formula; system; functional; remark; Ea from the adsorbed reactant [eV]
the reaction SiH4* → SiH3* + H* on Co/Si-terminated CoSi(100) precovered with 13.7 Si per nm²; 1.17 nm² cell; RPBE//rev-vdW-DF2; the reactant is unbound in this method, so this means little; 0.89